With HISS, we obtain for V_O–2H complex near the interface of a-Al$_{2}$O$_{3}$ on a-InGaZn$_{4}$O$_{7}$ (1.0 Å into the amorphous InGaZn4O7 from interface 1) (remark: one site in one model; shallow levels aren't counted; the passivant doesn't stay bonded at the defect) a stable charge with the Fermi level at the VBM of amorphous InGaZn4O7 of 4 e and a stable charge with the Fermi level at the CBM of amorphous InGaZn4O7 of 2 e.
With HISS, we obtain for N_O defect near the interface between amorphous HfO$_{2}$ and the amorphous InGaZn$_{4}$O$_{7}$ beneath it (6.7 Å into the amorphous InGaZn4O7 from interface 1) (remark: one site in one model; shallow levels aren't counted; includes a wider rearrangement of the stack) a stable charge with the Fermi level at the VBM of amorphous InGaZn4O7 of 3 e and a stable charge with the Fermi level at the CBM of amorphous InGaZn4O7 of -1 e.